Simulation summary

* CaCu2SiS4 [I-42m], +1.6% uniaxial strain along [100]: DFT (PBEsol) energy relative to the unstrained cell 0.657 meV/atom, uniaxial stress, positive in tension 0.701 GPa